Calculated properties

According to optB86b-vdW, a bilayer of GaSe-type Ga2SSe (Se-Ga-Ga-S from the bottom) on GaSe-type Ga2SSe (S-Ga-Ga-Se from the bottom) midway between AbbA BaaB and AbbA CbbC stacking (sites lettered from the bottom, anions in capitals) (remark: not checked against measurements; sensitive to the choice of valence shells) has a stacking energy relative to AbbA BaaB of 13.70 meV per unit cell and a distance from the top atomic plane of the lower layer to the bottom atomic plane of the upper layer of 3.358 Å.
According to optB86b-vdW, a bilayer of GaSe-type Ga2SeTe (Te-Ga-Ga-Se from the bottom) on GaSe-type Ga2SeTe (Se-Ga-Ga-Te from the bottom) in AbbA AccA stacking (sites lettered from the bottom, anions in capitals) (remark: not checked against measurements; sensitive to the choice of valence shells) has a stacking energy relative to AbbA BaaB of 84.00 meV per unit cell and a distance from the top atomic plane of the lower layer to the bottom atomic plane of the upper layer of 4.172 Å.
At the r2SCAN+rVV10 level, an antiparallel bilayer of GaSe-type InTe midway between AbbA BaaB and AbbA CbbC stacking (sites lettered from the bottom, anions in capitals) (remark: not checked against measurements) shows a stacking energy relative to AbbA BaaB of 21.53 meV per unit cell and a distance from the top atomic plane of the lower layer to the bottom atomic plane of the upper layer of 3.551 Å.
At the optB86b-vdW level, a bilayer of GaSe-type GaInTe2 (Te-Ga-In-Te from the bottom) on GaSe-type GaInTe2 (Te-In-Ga-Te from the bottom) midway between AbbA BaaB and AbbA CbbC stacking (sites lettered from the bottom, anions in capitals) (remark: not checked against measurements; sensitive to the choice of valence shells) shows a stacking energy relative to AbbA BaaB of 18.42 meV per unit cell and a distance from the top atomic plane of the lower layer to the bottom atomic plane of the upper layer of 3.486 Å.